Simulation summary

1. Cu3SbS2 [C2/m]: HSE06 hybrid DFT calculated energy band gap 0.0 eV
2. Zn7V3O12(SO4)(OH)3 [P6_3mc]: r2SCAN meta-GGA cell volume per atom 11 Å³ per atom
3. BaMg2(PO4)2 [P-3]: r2SCAN shifted to the HSE06 gap direct absorption edge (α = 1 μm⁻¹) 7.53 eV, calculated blueshift of the absorption onset from the bandgap 0.89 eV, direct absorption edge (α = 10 μm⁻¹) 8.38 eV, α_direct at λ = 589 nm 0.00 per μm, η_max of an ideal 0.5 μm thick solar cell (direct transitions only) 0.0 %
4. Co2Ni8Ge [C2/m]: r2SCAN meta-GGA formation energy per atom -0.1 eV/atom
5. PaSc3Ru3 [R3m]: r2SCAN meta-GGA V_zz(Sc) 4.24 ×10²¹ V/m², asymmetry parameter η of the Sc EFG tensor 0.49, magnitude of e²qQ/h at the Sc site 22.6 MHz, highest nuclear quadrupole resonance frequency of scandium 4.71 MHz, V_zz(Ru) 14.5 ×10²¹ V/m², asymmetry parameter η of the Ru EFG tensor 0.21
6. YMg2Au2Zn2 [R-3m]: r2SCAN meta-GGA σ_abs/V for a small spherical nanoparticle in water at λ = 400–700 nm 30 μm²/μm³, σ_abs/V for a small spherical nanoparticle in water at λ = 700–1350 nm 3.5 μm²/μm³
7. MgCrVS4 [Imma]: r2SCAN meta-GGA elastic stiffness C11 128 GPa, elastic stiffness C12 44.1 GPa, elastic stiffness C13 74.4 GPa, elastic stiffness C22 139 GPa, elastic stiffness C23 74.4 GPa, elastic stiffness C33 123 GPa
8. SrZr2F10 [C2/c]: r2SCAN meta-GGA Zr 4d orbital occupancy per atom 1.5, band center ε_4d − E_VBM of occupied Zr states -2.78 eV, F 2p orbital occupancy per atom 5.6, band center ε_2p − E_VBM of occupied F states -1.59 eV
9. Cs2ZnSiSe4 [Fddd]: r2SCAN+rVV10 effective hole mass parallel to a 0.86 m_e, m*_h,∥c 1.6 m_e, b-axis hole effective mass 3.1 m_e
10. Eu3O4Br [Cmcm]: r2SCAN meta-GGA dE_g/dP 7.8 meV/GPa, calculated bandgap volume deformation potential α_V -0.75 eV, calculated direct-gap volume deformation potential a_V -0.75 eV, volume scaling exponent of the magnetic moment 0.11, bulk modulus B 97.1 GPa
11. Cs4GeSb2Cl12 [R-3m]: r2SCAN+rVV10 V_zz(Ge) -0.155 ×10²¹ V/m², asymmetry parameter η of the Ge EFG tensor 0.00, magnitude of e²qQ/h at the Ge site 0.733 MHz, highest nuclear quadrupole resonance frequency of germanium 0.122 MHz, V_zz(Sb) -6.59 ×10²¹ V/m², asymmetry parameter η of the Sb EFG tensor 0.00
12. CaCrF5 [P2_1/c]: r2SCAN+U V_zz(Ca) -2.24 ×10²¹ V/m², asymmetry parameter η of the Ca EFG tensor 0.99, magnitude of e²qQ/h at the Ca site 2.21 MHz, highest nuclear quadrupole resonance frequency of calcium 0.425 MHz, V_zz(Cr) 4.96 ×10²¹ V/m², asymmetry parameter η of the Cr EFG tensor 0.10
13. Sr3Y3MgSe8 [R-3m]: r2SCAN+rVV10 avg. Bader charge (Sr) 1.46 e, avg. Bader charge (Y) 1.91 e, avg. Bader charge (Mg) 1.69 e, avg. Bader charge (Se) -1.48 e
14. Li2CaMnCl6 [R3]: r2SCAN+U Mn 3d orbital occupancy per atom 5.2, band center ε_3d − E_VBM of occupied Mn states -2.51 eV, Cl 3p orbital occupancy per atom 5.7, band center ε_3p − E_VBM of occupied Cl states -1.90 eV
15. CaZn2(PO4)2 [P-1]: r2SCAN meta-GGA avg. Bader charge (Ca) 1.69 e, avg. Bader charge (Zn) 1.40 e, avg. Bader charge (P) 3.87 e, avg. Bader charge (O) -1.53 e
16. PaPSe [I4/mmm]: r2SCAN meta-GGA Pa 6d orbital occupancy per atom 2.8, Pa 5f orbital occupancy per atom 1.8, centroid of the occupied Pa 5f PDOS (E_F = 0) -1.68 eV, P 3p orbital occupancy per atom 3.2, centroid of the occupied P 3p PDOS (E_F = 0) -3.72 eV, Se 4p orbital occupancy per atom 4.3